Simulation summary

Formula  System  Method  Remark  Result
N-doped Ta(110) (one substitutional N in the topmost layer)  N displaced from the lattice site after relaxation  BEEF-vdW on rescaled rev-vdW-DF2 geometries  the same calculation in rev-vdW-DF2 missed its lab check on pure metals  substitution energy E_sub with NH3 gas minus 3/2 H2 as the N reservoir and solid Ta as the Ta reservoir -0.52 eV; impurity segregation energy, E(this site) − E(same site type 4.6 Å deep) -1.53 eV
non-crystalline In–Ga–Zn oxide with [In]:[Ga]:[Zn] = 2:1:2  Zn atom (neighbours O at 1.97, 1.97, 1.98 and 2.16 Å; nearest metal Ga at 2.69 Å; 2.2 Å from the defect) at an O vacancy (charge +2; the missing O was bonded to 1 Ga and 3 Zn; nearest metals Ga at 1.8 Å, Zn at 2.0 Å, Zn at 2.2 Å, Zn at 2.7 Å and In at 3.6 Å)  LAK ΔSCF on r2SCAN geometries  not checked against measurements; a learned potential made the glass; without the cell's charged background, about 0.2 eV higher per unit of positive charge  Zn 2p XPS binding energy shift vs. the mean over Zn atoms in the defect-free film 0.50 eV
Ir(111), with a quarter layer of O in fcc hollows (2×2)  Br atom (bonded to H, and to Ir of the surface; donating an H bond to O) of intact adsorbed HBr, coverage 0.98 per nm²  r2SCAN ΔSCF on r2SCAN+rVV10 geometries  not checked against measurements; at best metastable, as a reacted form is lower  ΔBE(Br 3d5/2) vs. Br bonded to H in HBr(g) (adsorbate-free surface work function Φ added) -1.42 eV; initial-state contribution to the bromine 3d5/2 chemical shift from bromine bonded to hydrogen in HBr vapour, corrected by adding the adsorbate-free substrate's work function 1.92 eV; final-state relaxation contribution to the Br 3d5/2 chemical shift from bromine bonded to hydrogen in the free HBr molecule, vacuum-referenced by adding the adsorbate-free surface's work function -3.34 eV
amorphous In-Ga-Zn oxide (In:Ga:Zn = 5:1:3)  O atom (bonded to 2 In, 1 Ga and 1 Zn; 3.78 Å from the defect) at an O vacancy (charge 0; the missing O was bonded to 3 In and 1 Zn; nearest metals Zn at 1.6 Å, In at 2.0 Å, In at 2.2 Å, In at 2.4 Å and In at 3.6 Å)  DFT (r2SCAN)  not checked against measurements; a learned potential made the glass; it may ionize in a larger cell; with the core hole its sign may differ  initial-state O 1s core-level binding energy shift relative to the O average in the defect-free film 0.70 eV; O 1s binding energy shift in the initial-state approximation, relative to the same atom without the defect 0.07 eV
gaseous RuCl2(CO)2  name: dicarbonyldichlororuthenium  ωB97X-D3(BJ)  -  ZPE 0.542 eV; min. harmonic vib. freq. 60 cm-1; highest ν_harm 2206 cm-1
clean Si0.5Ge0.5(001)-(2×1) surface, pseudomorphically strained to Si (−2.0% strain)  reaction AsH3(g) → AsH2* + H* (dissociative adsorption; AsH2 goes to the Ge atom and H to the Si atom) at the two atoms of one dimer (bare Si and bare Ge), in-plane supercell area 2.36 nm²  r2SCAN+rVV10  one random arrangement of the alloy  ZPE correction to the transition state energy, referenced to the separated reactants -0.05 eV; ZPE(product) − ZPE(separated reactants) 0.06 eV
gaseous AlMe2(NSi2H6)  name: (disilylamido)dimethylaluminium  ωB97M-V without VV10//ωB97X-D3(BJ)  -  dipole moment μ 1.31 D
NiSi(010) (clean surface, Pnma indexing, b = shortest axis)  surface Si atom (bonded to H, 4 Ni and Si; 0.1 Å above the adsorbate-free surface's top heavy atom) beside reacted H2S (split into SH (on Si) and H (on Si)), at a coverage of 0.89/nm²  r2SCAN ΔSCF on r2SCAN+rVV10 geometries  its lab check passed, but had no case like this; the thin slab distorts; the surface is metastable, as it has a lower form; other products may be lower  Si 2p3/2 XPS peak position on a Fermi-referenced binding-energy scale calibrated with one measured line 99.13 eV; Si 2p3/2 binding energy shift relative to the substrate peak -0.44 eV; Si 2p3/2 core-level shift excluding final-state screening, relative to the same line of the substrate -0.54 eV; Si 2p3/2 XPS shift due to final-state effects, measured from the substrate's own peak 0.10 eV
hydroxylated α-Al2O3(0001), with 15.3 bridging OH per nm²  F atom (in a molecule with no bond to the surface; bonded to C; one of 6 alike) of intact adsorbed hexafluoroacetylacetone (enol), coverage 0.73 per nm²  HSE06 ΔSCF on r2SCAN+rVV10 geometries  not checked against measurements; at best metastable, as a reacted form is lower; less sure, as electrons probably drifted into a level that the hole pulls down  F 1s binding energy shift relative to F bonded to C in gas-phase hexafluoroacetylacetone (1.34 Å from its heavy neighbor) -1.10 eV
gas-phase dissociative electron attachment e⁻ + TaCl4(NHMe) → TaCl4⁻ + NHMe  -  B2GP-PLYP-D3(BJ)//ωB97X-D3(BJ)  not checked against measurements; a ground state's spin is unsure  minimum energy thermochemically required for the reaction at 0 K 1.86 eV
clean Ru(0001)  reaction Ru(tmm)(CO)3 → Ru(tmm)(CO)3* (between the inhibitors; Ru(tmm)(CO)3 = tricarbonyl(trimethylenemethane)ruthenium) at a full inhibitor layer of (dimethylamino)trimethylsilane (bound by SiMe3(NMe2) → SiC5H14N* + ½ H2; 1.9 per nm²), lateral cell area 1.57 nm², under 10 Pa of gas  transition-state theory on optB88-vdW//r2SCAN+rVV10  not checked against measurements; from a constrained structure, not a true saddle; the inhibitors move aside, over an unknown barrier; the top may be a constrained point on the way into the layer; with estimated vibrations  log10[k(250 °C)/s⁻¹] for the adsorbed precursor state reacting 1.0
a (100) superlattice of rutile TiO2 and ZrO2  3 and 3 cation planes in turn, stress-free, space group P2, the ideal rutile cell's axes, single domain at 0 K and fixed strain  r2SCAN+rVV10 with PBEsol's Born charges and ε∞  this method missed its lab check; the cell is polar, so this may be a frozen ferroelectric's response; undoped rutile TiO2 comes out much too soft  average static permittivity ⟨εs⟩ 43.2; static k value (out of plane) 44.4; static dielectric constant along a 44.4; b-axis static dielectric constant 49.7; εc(0) 35.5
clean Pt(111)  surface Pt atom (bonded to 9 Pt, and to Mo of the adsorbate; level with the adsorbate-free surface's top heavy atom) beside the adsorbed product of the step MoO2Cl2 → MoOCl2* + O*, at a coverage of 0.94/nm²  r2SCAN on r2SCAN+rVV10 geometries  the program warned about the relaxation's electronic state; the product may have lower forms  Pt Bader charge (ground state) -0.12 e; Bader atomic charge q(Pt) in the core-hole final state, hole charge counted -0.05 e
gas-phase ion-pair dissociation e⁻ + ZrCl3Br → ZrCl3⁺ + Br⁻ + e⁻  -  PBE0-D3(BJ)//ωB97X-D3(BJ)  not checked against measurements  minimum energy thermochemically required for the reaction at 0 K 8.76 eV
perovskite-type CaTiO3  (110) film, 0% epitaxial strain, P-1 structure  r2SCAN+rVV10  not checked against measurements  average Ca bond length 2.464 angstrom; minimum bond length around Ca 2.333 angstrom; ECoN(Ca) 7.7; max. Ca displacement from ideal site 0.22 angstrom; average Ti bond length 1.953 angstrom; minimum bond length around Ti 1.947 angstrom
3C-SiC  interstitial iron atom (Fe(i)), [defect] = 1×10²⁰ cm⁻³, q = +2, ignoring scattering from mobile carriers  r2SCAN + T-matrix and Boltzmann transport  this method missed its lab check on dopants that give free carriers; the defect's scattering is probably a little low; may not be converged in the phonon mesh  LTC at 300 K with the defect modelled as massless and altering only the interatomic force constants 349 W m-1 K-1
loss of one I atom from adsorbed SiI2 to the surface, forming SiI* and I*, on Si-terminated Mo3Si(110)  -  r2SCAN+rVV10//rev-vdW-DF2  not checked against measurements  energy change of the surface reaction, each species adsorbed on its own -0.19 eV
OH-terminated amorphous SiO2 (4.1 OH nm⁻²)  RuO4 adsorbed on a full inhibitor layer of methanesulfonic acid (bound by MeSO3H + OH* → CH3SO3* + H2O; 3.4 per nm²), in-plane cell area 1.45 nm²  r2SCAN+rVV10  one patch of a glass that a learned potential made; the slab has a lower form  minimum interatomic distance between O of the adsorbed molecule and Si of the substrate surface 3.10 angstrom; precursor Ru height above the top non-hydrogen atom of the undisturbed layer -0.2 angstrom; net charge of the adsorbed molecule by Bader charge analysis -0.02 e
non-crystalline In–Ga–Zn oxide with [In]:[Ga]:[Zn] = 2:1:3  O atom (bonded to 4 In; 2.73 Å from the defect) at an O vacancy holding two H (charge +2; as one H on metal and a hydroxyl; the missing O was bonded to 1 In and 2 Zn; nearest metals Zn at 1.9 Å, In at 2.2 Å, Zn at 2.4 Å, In at 3.1 Å and Zn at 3.6 Å)  HSE06 on r2SCAN geometries  such values missed their lab check; a learned potential made the glass  ¹⁷O C_Q -2.68 MHz
C on O's site near the interface of amorphous HfO2 on amorphous In2O3  6.4 Å into the amorphous In2O3 from interface 1  HISS  one site in one model; shallow levels aren't counted; includes a wider rearrangement of the stack  q for E_VBM ≤ EF ≤ E_CBM in a-In2O3 4 e
gas-phase reaction Y(EtCp)3 + HF → Y(EtCp)2F + EtCpH  -  ωB97M(2)//PBE0-D3(BJ)  not checked against measurements  reaction enthalpy at 298 K -42.9 kJ mol⁻¹
bare monoclinic WO3(001)  ordered monolayer of the carboxylic acid C11H5F17O2 (R-COOH → RCOO* + H*, R = 1H,1H,2H,2H-perfluorodecyl, H* on a surface anion), 3.69 molecules per nm², 2 per cell  rev-vdW-DF2  this kind of calculation missed its lab check; such tilts were far too large; protons moved, so the layer isn't quite the equation's product  mean tilt angle θ of the tails relative to the surface normal 23 deg
non-crystalline In–Ga–Zn oxide with [In]:[Ga]:[Zn] = 1:1:2  Zn atom (bonded to 4 O; 3.92 Å from the defect) at an O vacancy (charge +2; the missing O was bonded to 1 In, 1 Ga and 2 Zn; nearest metals Zn at 1.7 Å, In at 2.3 Å, Ga at 2.5 Å, Zn at 3.1 Å and Zn at 3.3 Å)  HSE06 on r2SCAN geometries  such values missed their lab check; a learned potential made the glass; includes a lasting rearrangement of the glass  ⁶⁷Zn quadrupole coupling constant (C_Q) -14.7 MHz
amorphous In-Zn oxide (In:Zn = 1:3)  O atom (bonded to 3 In and 2 Zn; 3.48 Å from the defect) at interstitial H (charge +1; as a hydroxyl; nearest metals Zn at 2.4 Å, Zn at 2.5 Å, Zn at 2.5 Å, Zn at 2.5 Å and In at 2.6 Å)  DFT (r2SCAN)  not checked against measurements; a learned potential made the glass; without the cell's charged background, about 0.2 eV higher per unit of positive charge; with the core hole its sign may differ  initial-state O 1s core-level binding energy shift relative to the O average in the defect-free film -0.08 eV; O 1s binding energy shift in the initial-state approximation, relative to the same atom without the defect -0.03 eV